Calculated properties

Pt5Rh (space group P4/mmm, no. 123); r2SCAN; shear modulus 75 GPa; Young's modulus 206 GPa
NaB3S5 (space group Pna21, no. 33); r2SCAN+rVV10; shear modulus 18 GPa; Young's modulus 47 GPa
Nb2TiC2 (space group C2/c, no. 15); r2SCAN; shear modulus 100 GPa; Young's modulus 259 GPa
Sn2Li6O7 (space group P-1, no. 2); r2SCAN; shear modulus 58 GPa; Young's modulus 144 GPa
FeNi4Zn3 (space group P4/mmm); r2SCAN; shear modulus 64 GPa; Young's modulus 171 GPa
Ti3SbN (space group Pm-3m); r2SCAN; shear modulus 73.3 GPa; Young's modulus 190 GPa
Ta5Ba3O15 (space group P4/mbm, no. 127); r2SCAN; shear modulus 109 GPa; Young's modulus 273 GPa
ThPt (space group Cmcm); r2SCAN; shear modulus 27 GPa; Young's modulus 76 GPa
MnNi3Ga (space group C2/c); r2SCAN; shear modulus 61 GPa; Young's modulus 164 GPa
NiFe3 (space group Cmmm, no. 65); r2SCAN; shear modulus 52 GPa; Young's modulus 144 GPa
NiVTa (space group Amm2, no. 38); r2SCAN; shear modulus 94 GPa; Young's modulus 247 GPa
CaSbS2I (space group C2/m, no. 12); r2SCAN+rVV10; shear modulus 19 GPa; Young's modulus 47 GPa
HfZr3Se6 (space group C2/m); r2SCAN; shear modulus 42 GPa; Young's modulus 106 GPa
NbRuO4 (space group C2/m, no. 12); r2SCAN; shear modulus 78 GPa; Young's modulus 210 GPa
V3P4O16 (space group P21/c, no. 14); r2SCAN+U; shear modulus 37 GPa; Young's modulus 90 GPa
CuNa4O3 (space group Cc, no. 9); r2SCAN+U+rVV10; shear modulus 17 GPa; Young's modulus 47 GPa